Formula, Symmetry, System, Theory, Remark, m_h* (harmonic average over directions) [m₀]
monoclinic KLaPdO3, C2/m, biaxially strained by -0.8% in the (010) plane, PBE, doubtful, 3.191